Simulation summary

DFT-r2SCAN run on monoclinic Mg2In6Bi (C2/m) finished: density = 6.82 g/cm³